DFT results

Within Stillinger-Weber (force field), ordered CdS0.25Se0.25Te0.5 (No. 111) is found to have a volume of 29.9 Å³/atom. Within GGA-PBEsol, BaNiSe3 (No. 194) is found to have a volume of 22.9 Å³/atom.